DFT results

* Si: the Si(001) surface with 2 Cl and 2 H added, structure 9b0ac3: PBEsol total energy change from the initial state 0.05 eV